PET-OMat-S (machine-learned potential) run on In3Pd2TiZr2 (Amm2) (remark: without LO-TO splitting) finished: highest zone-center phonon frequency = 193 cm⁻¹
HSE06 hybrid DFT run on In5As4P (Imm2) finished: mean electron effective mass = 0.03 electron masses
r2SCAN meta-GGA run on CdPbS4Sn2 (P2/m) finished: volume = 24.0 Å³ per atom
HSE06 hybrid DFT run on α′-Ag3In, [111] axis strained uniaxially by -0.5% finished: density of states within about 0.2 eV of the Fermi level = 0.244 states/eV per atom, mean Fermi velocity = 14.25 10⁵ m/s